Relaxed structures from a DFT study of S on O's site next to interstitial Li in SiO2 (P3221)

They can include metastable forms and reference structures, such as a clean host or a free molecule. Learned potentials proposed many of the starting structures, and made any amorphous part.

A periodic cell (LiO95SSi48, charge -1), relaxed in HSE06:
145
Lattice="-12.2981 4.2602 0 -2.4596 -12.7805 0 7.3788 4.2602 10.8321" pbc="T T T"
Si -3.574 -6.217 0.041
Si -11.024 -1.998 0.022
Si -1.212 -1.979 0.1
O -11.69 -6.076 0.401
O -6.984 -5.947 0.54
O -2.113 -5.954 0.666
O -9.578 -1.708 0.67
O -4.666 -1.731 0.699
O -7.251 2.586 0.669
O -4.917 -10.284 0.767
O -4.897 1.615 0.793
O -12.092 2.53 0.786
Li -1.417 0.858 0.907
O -9.651 1.686 1.031
O -7.126 -2.477 1.123
O -9.366 -6.725 1.233
O -4.57 -6.587 1.245
O -11.999 -2.532 1.188
O -2.236 -2.441 1.25
S -1.862 -11.37 1.583
Si -10.895 -6.532 1.733
Si -6.185 1.958 1.696
Si -1.157 -6.537 1.831
Si -6.077 -6.43 1.787
Si -8.567 -2.253 1.803
Si -10.996 1.99 1.842
Si -3.709 -2.269 1.878
O -6.7 0.568 2.337
O -1.731 -7.895 2.444
O -6.578 -7.824 2.354
O -4.193 -3.689 2.446
O -9.069 -3.648 2.409
Si -5.157 -10.205 2.476
O -11.334 -7.907 2.453
O -11.507 0.597 2.464
O -2.287 0.9 2.628
O -10.973 -5.368 2.861
O -5.934 2.993 2.883
O -3.771 -9.502 2.98
O -1.045 -5.442 3.014
O -6.11 -5.348 2.983
O -8.474 -1.192 3.015
O 1.555 -1.225 3.029
O -3.707 -1.238 3.114
Si -7.259 -8.788 3.495
Si -2.679 -8.537 3.583
Si -9.961 -4.338 3.565
Si -5.128 -4.264 3.635
Si -0.092 -4.312 3.64
Si -7.529 -0.02 3.588
Si -9.844 4.258 3.587
Si -2.852 -0.046 3.79
O -8.287 -7.617 4.157
O -3.506 -7.34 4.289
O -1.017 -3.187 4.319
O -6.021 -3.091 4.27
O -8.441 1.11 4.268
O -10.805 -3.211 4.352
O 1.535 1.042 4.385
O -8.993 -5.093 4.595
O -1.731 -9.233 4.695
O 0.895 -4.942 4.746
O -1.646 -0.668 4.659
O -6.533 -0.59 4.721
O -3.796 0.857 4.729
O -8.87 3.637 4.731
O -4.206 -4.883 4.8
O -4.188 3.536 4.956
Si -8.478 -6.482 5.247
Si -3.638 -6.247 5.441
Si -6.03 -1.953 5.408
Si -1.103 -1.989 5.39
Si 1.339 2.248 5.413
Si -8.456 2.252 5.409
Si 1.367 -6.308 5.454
Si -3.67 2.186 5.64
O -7.089 -6.128 5.999
O -4.565 -1.752 6.04
O 0.346 -1.675 6.013
O -2.183 -5.963 6.065
O -7.005 2.408 6.088
O -2.132 2.41 6.067
O 2.763 2.615 6.092
O -9.526 -1.785 6.192
O -7.095 5.898 6.405
O -4.625 -6.779 6.606
O 0.282 -6.741 6.563
O 2.792 -2.451 6.559
O -7.022 -2.4 6.591
O -2.096 -2.439 6.575
O 0.348 1.758 6.596
O -4.56 1.877 6.945
Si 3.823 1.993 7.138
Si -6.105 -6.521 7.198
Si -1.169 -6.478 7.199
Si -3.562 -2.241 7.206
Si 1.331 -2.198 7.177
Si -1.109 1.977 7.23
Si -8.449 -2.241 7.302
Si -6.1 2.047 7.367
O -1.664 -7.864 7.849
O -4.038 -3.66 7.796
O 0.749 -3.572 7.784
O 3.245 0.653 7.819
O -8.859 -3.675 7.923
O -1.622 0.616 7.913
O -6.608 0.67 8.005
O -4.167 4.936 7.96
O -6.051 -5.305 8.258
O -1.122 -5.335 8.333
O 4.03 3.07 8.335
O -3.511 -1.12 8.363
O 1.402 -1.11 8.363
O -1.067 3.132 8.355
O 3.9 -5.42 8.495
O -6.161 3.243 8.454
Si -5.075 -4.203 8.914
Si -0.191 -4.177 8.946
Si 2.399 -8.517 8.998
Si -2.598 0.013 9.049
Si 2.352 0.021 9.001
Si -0.141 4.277 8.993
Si -5.133 4.31 9.085
Si -7.474 -0.022 9.176
O 1.449 -7.325 9.509
O -5.924 -2.966 9.463
O -1.093 -3.039 9.63
O -1.082 5.415 9.618
O 1.429 1.149 9.683
O -3.531 1.161 9.685
O -6.038 5.478 9.741
O 3.843 -3.176 9.821
O -4.244 -4.888 10.112
O 0.737 -4.838 10.077
O 3.318 -0.615 10.123
O 0.794 3.645 10.145
O -1.669 -0.576 10.222
O -4.22 3.63 10.225
O -6.481 -0.61 10.284
O 5.65 3.714 10.328
Si 1.158 -6.256 10.688
Si -5.889 -2.039 10.825
Si -1.099 -1.951 10.829
Si 1.288 2.275 10.826
Si -1.256 6.531 10.767

A periodic cell (LiO95SSi48, charge +1), relaxed in HSE06:
145
Lattice="-12.2981 4.2602 0 -2.4596 -12.7805 0 7.3788 4.2602 10.8321" pbc="T T T"
Si -8.473 -6.242 0.002
Si -3.627 -6.24 0.036
Si -1.259 -2.181 0.007
Si -11.041 -2.062 0.018
O -11.706 -5.953 0.468
O -7.007 -5.996 0.616
O -4.676 -1.753 0.621
O -4.674 -10.121 0.67
O -2.175 -5.965 0.679
O -9.601 -1.786 0.673
O -7.136 2.492 0.656
O -12.167 2.444 0.788
O -2.287 -2.656 1.132
O -7.122 -2.492 1.125
Li -0.611 -0.096 1.083
O -9.621 1.766 1.075
O -4.654 1.828 1.142
O -9.397 -6.758 1.226
O -4.602 -6.742 1.22
O -12.058 -2.573 1.163
S -1.849 -11.052 1.567
Si -10.882 -6.485 1.775
Si -6.077 -6.521 1.828
Si -1.195 -6.529 1.83
Si -8.558 -2.26 1.806
Si -3.724 -2.312 1.788
Si -11 1.966 1.847
Si -6.112 2.019 1.806
Si -3.841 -10.555 1.954
O -6.624 -7.912 2.431
O -11.494 -7.843 2.398
O -4.275 -3.657 2.45
O -1.863 0.726 2.41
O -1.802 -7.883 2.467
O -9.036 -3.638 2.477
O -11.453 0.587 2.512
O -6.582 0.621 2.451
O -10.911 -5.375 2.942
O -3.569 -1.178 2.925
O 1.398 -1.099 2.926
O -6.058 -5.446 3.034
O -1.044 -5.43 3.001
O -8.466 -1.133 2.952
O -6.047 3.134 2.965
O -3.822 -9.493 3.138
Si -7.552 -8.521 3.606
Si -9.977 -4.252 3.629
Si -7.528 -0.004 3.601
Si -2.707 -0.017 3.608
Si -9.935 4.295 3.582
Si -2.691 -8.453 3.688
Si -5.161 -4.265 3.653
Si -0.117 -4.295 3.657
O -1.056 -3.125 4.239
O -8.481 1.129 4.229
O -8.467 -7.381 4.271
O -3.546 -7.28 4.348
O -10.906 -3.117 4.29
O -6.098 -3.123 4.285
O -3.636 1.093 4.28
O 1.45 1.116 4.34
O -1.659 -0.619 4.666
O -8.979 3.64 4.69
O -1.727 -9.173 4.754
O -9.06 -4.887 4.791
O 0.805 -4.892 4.833
O -4.184 -4.803 4.817
O -6.613 -0.616 4.779
O -4.158 3.615 4.756
Si -8.547 -6.269 5.433
Si -6.106 -1.993 5.437
Si -1.138 -1.978 5.369
Si -3.646 2.245 5.417
Si -8.522 2.263 5.373
Si 1.306 -6.284 5.472
Si -3.63 -6.155 5.488
Si 1.3 2.27 5.453
O -4.629 -1.762 6.041
O 0.31 -1.708 6.011
O -7.061 2.508 5.998
O -2.177 2.459 6.029
O -7.101 -6.034 6.099
O -2.165 -5.908 6.096
O 2.725 2.579 6.14
O -9.56 -1.811 6.175
O 2.76 -2.455 6.539
O -2.148 -2.445 6.529
O 0.266 -6.781 6.597
O -4.616 -6.678 6.65
O -7.073 -2.47 6.634
O -4.624 1.747 6.594
O 0.278 1.761 6.59
O -7.109 6.023 6.58
Si -1.182 -6.492 7.232
Si -3.602 -2.259 7.182
Si 1.299 -2.23 7.176
Si -6.098 1.995 7.177
Si -1.185 1.991 7.215
Si -6.09 -6.494 7.262
Si -8.517 -2.273 7.311
Si 3.752 2.018 7.252
O -1.737 -7.877 7.83
O -4.08 -3.679 7.787
O 0.748 -3.614 7.795
O -6.683 0.631 7.789
O -1.7 0.614 7.865
O 3.229 0.633 7.877
O -4.107 4.886 7.904
O -8.967 -3.669 7.992
O -6.018 3.101 8.345
O -6.042 -5.354 8.412
O -1.091 -5.395 8.409
O -3.538 -1.176 8.379
O 1.366 -1.142 8.362
O -1.141 3.131 8.356
O 3.856 -5.425 8.486
O 3.888 3.099 8.453
Si -5.024 -4.236 8.966
Si -0.156 -4.222 8.983
Si -7.521 0.038 9.025
Si -2.61 -0.026 9.032
Si 2.287 -0.003 9.023
Si -5.058 4.199 9.003
Si -0.198 4.268 8.99
Si 2.345 -8.542 9.103
O -5.888 -3 9.557
O 1.339 1.136 9.648
O -6.026 5.334 9.632
O -1.12 5.416 9.639
O 1.441 -7.386 9.749
O -1.07 -3.089 9.661
O 3.85 -3.117 9.725
O -3.568 1.093 9.682
O 0.802 -4.844 10.12
O -6.445 -0.492 10.121
O 0.744 3.643 10.141
O -4.138 -4.853 10.162
O -1.659 -0.618 10.194
O 3.211 -0.622 10.194
O -4.185 3.581 10.201
O 5.7 3.572 10.318
Si -5.798 -1.841 10.668
Si 1.27 -6.198 10.822
Si 1.251 2.263 10.794
Si -1.187 6.53 10.796

A periodic cell (LiO95SSi48, net moment 1 μB), relaxed in HSE06:
145
Lattice="-12.2981 4.2602 0 -2.4596 -12.7805 0 7.3788 4.2602 10.8321" pbc="T T T"
Si -3.603 -6.277 0.042
Si -8.476 -6.237 0.018
Si -1.227 -2.036 0.052
O -11.665 -6.044 0.396
O -6.989 -6.016 0.605
O -4.755 -10.363 0.667
O -2.151 -5.972 0.667
O -9.575 -1.734 0.651
O -4.676 -1.74 0.665
O -7.207 2.529 0.66
Li -1.158 0.649 0.774
O -12.128 2.556 0.763
O -4.782 1.698 0.944
O -9.657 1.721 1.04
O -7.124 -2.492 1.13
O -4.583 -6.734 1.241
O -12.012 -2.516 1.165
O -2.257 -2.517 1.183
O -9.371 -6.731 1.262
S -1.858 -11.154 1.635
Si -10.903 -6.511 1.747
Si -6.156 1.98 1.74
Si -6.065 -6.518 1.827
Si -1.161 -6.522 1.819
Si -8.567 -2.251 1.798
Si -3.718 -2.306 1.828
Si -11.022 2.012 1.822
Si -4.789 -10.388 2.321
O -11.374 -7.886 2.449
O -6.584 -7.913 2.45
O -1.719 -7.886 2.447
O -4.232 -3.707 2.414
O -9.068 -3.634 2.439
O 0.771 -3.639 2.449
O -6.632 0.598 2.408
O -2.078 0.77 2.571
O -10.964 -5.36 2.889
O -5.968 3.071 2.903
O -6.065 -5.435 3.023
O -1.053 -5.427 2.999
O -3.663 -1.253 3.049
O -8.476 -1.155 2.977
O 1.486 -1.173 2.99
O -3.778 -9.444 3.092
Si -7.52 -8.579 3.59
Si -2.625 -8.475 3.634
Si -10.006 -4.274 3.584
Si -5.131 -4.277 3.631
Si -0.119 -4.282 3.627
Si -7.533 -0.013 3.601
Si -9.897 4.282 3.575
Si -2.813 -0.084 3.745
O -8.463 -7.457 4.247
O -6.046 -3.109 4.247
O -3.446 -7.275 4.321
O -1.066 -3.155 4.273
O -10.89 -3.132 4.294
O -8.462 1.12 4.255
O 1.479 1.061 4.376
O -3.776 0.941 4.521
O -1.698 -9.197 4.731
O -9.074 -4.95 4.714
O -1.699 -0.665 4.738
O -8.937 3.643 4.717
O 0.847 -4.884 4.77
O -4.182 -4.83 4.808
O -6.579 -0.614 4.753
O -4.166 3.553 4.771
Si -8.554 -6.316 5.377
Si 1.322 -6.267 5.444
Si -6.068 -1.99 5.41
Si -1.143 -2.019 5.409
Si 1.312 2.246 5.431
Si -8.508 2.263 5.393
Si -3.623 -6.185 5.473
Si -3.689 2.211 5.521
O -7.11 -6.052 6.034
O -4.603 -1.766 6.041
O 0.308 -1.723 6.027
O -2.179 2.425 6.03
O -7.051 2.474 6.046
O -2.194 -5.893 6.146
O 2.737 2.566 6.121
O -9.551 -1.781 6.162
O -7.105 5.981 6.539
O -4.648 -6.738 6.593
O 0.262 -6.737 6.564
O -7.063 -2.475 6.58
O -2.136 -2.505 6.577
O 2.764 -2.461 6.554
O 0.292 1.763 6.585
O -4.617 1.867 6.782
Si -6.114 -6.507 7.216
Si -1.173 -6.484 7.238
Si -3.599 -2.271 7.204
Si 1.304 -2.235 7.185
Si -1.169 1.982 7.21
Si 3.758 1.976 7.213
Si -8.494 -2.272 7.277
Si -6.132 2.036 7.289
O -1.696 -7.884 7.834
O -4.104 -3.678 7.797
O 0.748 -3.617 7.803
O -8.964 -3.695 7.895
O -6.658 0.649 7.889
O -1.669 0.612 7.884
O 3.23 0.602 7.858
O -4.182 4.903 7.885
O -6.063 -5.355 8.344
O -1.124 3.136 8.337
O -1.074 -5.405 8.432
O -3.519 -1.157 8.367
O 1.361 -1.148 8.373
O 3.897 3.058 8.408
O -6.133 3.184 8.424
O 3.896 -5.461 8.479
Si 2.326 -8.539 8.999
Si -5.084 -4.226 8.958
Si -0.16 -4.211 8.993
Si -2.6 -0.021 9.043
Si 2.308 -0.025 9.026
Si -5.114 4.267 9.036
Si -0.176 4.262 8.982
Si -7.474 -0.031 9.104
O 1.388 -7.354 9.546
O -5.947 -3.012 9.538
O -1.102 5.407 9.621
O -1.079 -3.087 9.673
O -3.538 1.12 9.683
O 1.387 1.121 9.678
O -6.021 5.433 9.694
O 3.851 -3.197 9.781
O -4.193 -4.878 10.131
O 0.809 -4.828 10.13
O 0.758 3.624 10.133
O 3.241 -0.669 10.171
O -6.424 -0.576 10.184
O -1.642 -0.61 10.201
O -4.186 3.612 10.175
O 5.639 3.665 10.28
Si 1.206 -6.26 10.71
Si -5.861 -1.974 10.81
Si -3.64 2.244 10.831
Si 1.266 2.258 10.812
Si -1.237 6.522 10.774
